First-principles data

According to r²SCAN+rVV10//rev-vdW-DF2, the reaction Rh(acac)(CO)2* + O* → Rh(acac)(CO)* + CO2* on Rh(100) (acac: acetylacetonate) (remark: the same calculation in rev-vdW-DF2 missed its lab check) has an E_TS − E_IS, with the reactants adsorbed separately as the initial state of 1.92 eV.

At the rev-vdW-DF2 level, the elementary step *CH + *O → *C + *OH over Ir(100) (remark: this method missed its lab check) shows an E_TS − E_IS, with the reactants adsorbed separately as the initial state of 1.48 eV.

At the RPBE//rev-vdW-DF2 level, the surface reaction WOF₄(ads) + Si(CH₃)₃(ads) → WOF₃(ads) + SiF(CH₃)₃(ads) on W(110) (remark: the path may rise further; a lower minimum lies just before the saddle; only an estimate, as no saddle converged; further bonds break past the saddle) shows an E_TS − E_IS, with the reactants adsorbed separately as the initial state of 1.44 eV.

At the rev-vdW-DF2 level, the reaction Ta(N(CH3)2)5(NH)* + H* → Ta(N(CH3)2)4(NH)* + HN(CH3)2* on N-terminated ε-TaN(10-11) (remark: this method missed its lab check) shows an E_TS − E_IS, with the reactants adsorbed separately as the initial state of 1.85 eV.

According to r²SCAN+rVV10//rev-vdW-DF2, the surface reaction Ti(CH₃)Cl₃* + SiCl₃* → Ti(CH₃)Cl₂* + SiCl₄* on the Si-terminated C49-TiSi₂(021) surface (axes a < c < b) (remark: the same calculation in rev-vdW-DF2 missed its lab check; an adsorbed state has a lower form, perhaps behind a barrier; the path may rise further; only an estimate, as no saddle converged; further bonds break past the saddle) has an E_TS − E_IS, with the reactants adsorbed separately as the initial state of 0.25 eV.

At the optB88-vdW//rev-vdW-DF2 level, the reaction Co(Me-amd)2* + H* → Co(Me-amd)* + HMe-amd* on Co/Si-terminated CoSi2(110) (HMe-amd: N,N'-dimethylacetamidine, Me-amd: N,N'-dimethylacetamidinate) (remark: the same calculation in rev-vdW-DF2 missed its lab check; the saddle is only one stage's, and another may be higher; DFT didn't follow the whole path) shows an E_TS − E_IS, with the reactants adsorbed separately as the initial state of 1.12 eV.

At the optB88-vdW//rev-vdW-DF2 level, the surface step MoF₆* + H* → MoF₅* + HF* on the Mo/Si-terminated (110) surface of tetragonal MoSi₂ (remark: the same calculation in rev-vdW-DF2 missed its lab check; the saddle is only one stage's, and another may be higher; a lower path, on which other bonds change too, may exist; DFT didn't follow the whole path; the saddle is mainly another motion than the bond's breaking) shows an E_TS − E_IS, with the reactants adsorbed separately as the initial state of 1.43 eV.

At the rev-vdW-DF2 level, Mo(C₆H₆)(CO)₃* + O* → Mo(C₆H₆)(CO)₂* + CO₂* on Mo(110) predosed to 9.1 O per nm² (1.75 nm² cell) (remark: this method missed its lab check on clean surfaces' barriers; the barrier may be far too high, as the path may not begin at the reactant's lowest pose) shows an E_TS − E_IS, with the reactants adsorbed separately as the initial state of 4.49 eV.

According to optB88-vdW//rev-vdW-DF2, the reaction Sc(Me-amd)3* + H* → Sc(Me-amd)2* + HMe-amd* on Sc/Si-terminated ScSi(010) (axes c < a < b) (HMe-amd: N,N'-dimethylacetamidine, Me-amd: N,N'-dimethylacetamidinate) (remark: the same calculation in rev-vdW-DF2 missed its lab check; the saddle is only one stage's, and another may be higher; DFT didn't follow the whole path) has an E_TS − E_IS, with the reactants adsorbed separately as the initial state of 1.64 eV.

At the r²SCAN+rVV10//rev-vdW-DF2 level, the Co(CO)₄* + O* → Co(CO)₃* + CO₂* step on the (0001) surface of Co (remark: the same calculation in rev-vdW-DF2 missed its lab check; a ligand is bound by another atom than usual; its magnetic state may differ from rev-vdW-DF2's; a lower path, on which other bonds change too, may exist; only an estimate, as no saddle converged) shows an E_TS − E_IS, with the reactants adsorbed separately as the initial state of 1.87 eV.

According to r²SCAN+rVV10//rev-vdW-DF2, the reaction Al(CH3)2* + ZrF4* → Al(CH3)2F* + ZrF3* on Al-terminated D023-ZrAl3(110) (remark: the same calculation in rev-vdW-DF2 missed its lab check; the saddle has no imaginary mode on a rigid slab) has an E_TS − E_IS, with the reactants adsorbed separately as the initial state of 0.74 eV.

At the RPBE//rev-vdW-DF2 level, the reaction Ni(CH3CH(CH2)CH3)(tmeda)Cl* + H* → Ni(tmeda)Cl* + CH3CH(CH3)CH3* on Al-terminated NiAl(100) (tmeda: tetramethylethylenediamine) (remark: a lower path, on which other bonds change too, may exist; the barrier may be far too high, as the path may not begin at the reactant's lowest pose; only an estimate, as no saddle converged) shows an E_TS − E_IS, with the reactants adsorbed separately as the initial state of 1.59 eV.